First-principles data

* elementary step CNH* + * → CN* + H* on Ru(10-15): r2SCAN+rVV10//rev-vdW-DF2 (remark: the same calculation in rev-vdW-DF2 missed its lab check) activation barrier from the adsorbed reactant 1.15 eV
* H-elimination step cyclo[C(CH2CH3)CH2CH2CH2CH2]* → cyclo[C(CH2CH3)CH2CH2CH2CH]* + H* on a NiSi(111) slab with Ni/Si termination: RPBE//rev-vdW-DF2 activation barrier from the adsorbed reactant 1.46 eV
* reaction cyclo[CCHCH2CHCHCHCHCH]* → CHCHCHCHCHCH2CHC* on Al-terminated θ-CuAl2(001): rev-vdW-DF2 (remark: this method missed its lab check) activation barrier from the adsorbed reactant 1.21 eV
* the reaction RhCl3* → RhCl2* + Cl* on Rh(211): RPBE//rev-vdW-DF2 (remark: it probably has a faster way to split) activation barrier from the adsorbed reactant 0.07 eV, energy of the transition state relative to the gas-phase reactant -4.19 eV
* Cl loss from SiH3Cl* to form SiH3* and Cl* on the Si-terminated (112) facet of tetragonal-phase MoSi2 already carrying 16.9 Si adatoms per nm², supercell area of 1.24 nm²: rev-vdW-DF2 (remark: this method missed its lab check on clean surfaces' barriers; the surface itself rearranges; the layer rearranges into a lower form than its reference; the layer has a lower arrangement that the search missed; counts from the reactant's rearranged layer) activation barrier from the adsorbed reactant 0.64 eV, reverse activation barrier from the separately adsorbed products 2.01 eV
* elementary step SiHN(CH3)2* + * → SiN(CH3)2* + H* on Mo(110): r2SCAN+rVV10//rev-vdW-DF2 (remark: the same calculation in rev-vdW-DF2 missed its lab check) activation barrier from the adsorbed reactant 0.01 eV
* elementary step IrF3* + * → IrF2* + F* on Ir(111): r2SCAN+rVV10//rev-vdW-DF2 (remark: the same calculation in rev-vdW-DF2 missed its lab check) activation barrier from the adsorbed reactant 0.71 eV
* TiSi2(131) surface step SiHI(ad) → SiH(ad) + I(ad) (Strukturbericht C54, Si/Ti-terminated, cell edges a < b < c): r2SCAN+rVV10//rev-vdW-DF2 (remark: the same calculation in rev-vdW-DF2 missed its lab check) activation barrier from the adsorbed reactant 0.06 eV